Simulation summary

Compound & Space group & Method & G_VRH [GPa] & Young's modulus (Voigt–Reuss–Hill average) [GPa] & Polycrystalline Poisson's ratio ν (Hill average) & Longitudinal wave velocity of the polycrystalline aggregate [km/s] & Aggregate shear-wave velocity VS [km/s] \\
\hline
monoclinic NaHTe & P21/m & AM05 & 5.93 & 15.64 & 0.319 & 2.534 & 1.305 \\